tetragonal C$_{3}$GeSi$_{2}$ (I$\bar{4}$m2) / GGA-PBEsol (remark: doubtful) / bulk modulus K: 209 GPa